First-principles data

At the r2SCAN level, K2PdTe2 in Cmc21 shows a conduction-band effective mass of 0.52 mₑ.
According to PBEsol, Pd₂Au₄InSn₇ in #1 has a ΔHf of -0.29 eV per atom.